Computed values

the reaction BHF* → BF* + H* on Mo(110) / harmonic transition-state theory on optB88-vdW//rev-vdW-DF2 (remark: the same calculation in rev-vdW-DF2 missed its lab check on barriers) / log10 kf(200 °C) in s⁻¹: 12.3 / log10 kf(300 °C) in s⁻¹: 12.4 / log10 kf(400 °C) in s⁻¹: 12.4 / log10 of the site-normalized backward rate constant in s⁻¹ at unit coverages, 300 °C: 10.0